formula; system; theory; remark; Co 2p3/2 BE (vs. EF, one-point calibration to experiment) [eV]
pristine cobalt (0001) substrate; "surface Co atom (bonded to H and 9 Co, and to Si of the adsorbate; 0.1 Å above the adsorbate-free surface's top heavy atom; one of 3 alike) beside the adsorbed product of the step SiH3* → SiH2* + H* (earlier: SiH4 dissociates at its bond to H), coverage 1.19 per nm²"; r2SCAN ΔSCF on r2SCAN+rVV10 geometries; "its lab check passed, but had no case like this; its calibration, in a metal, may not carry over; the product may have lower forms; about the mean of a spin-split line"; 778.43